First-principles data

* clean m-ZrO2(-111), surface Zr atom (bonded to 6 O, and to Br of the adsorbate; 0.8 Å below the adsorbate-free surface's top heavy atom) beside reacted Br2 (split into Br (on Zr) and Br (on O and Zr)), areal coverage of 0.75 per square nanometer: r²SCAN+rVV10 (remark: other products may be lower) shortest Zr-O bond distance 1.99 Å, d_max(Zr–O) 2.25 Å, Zr(surface)-Br(adsorbate) bond distance 3.10 Å